Task: estimate the LAK result for SrCd2 (space group #74) (r²SCAN geometry, a < b < c setting).
Answer: G/A (ballistic) across (111) 0.374 ×10¹⁵ S/m²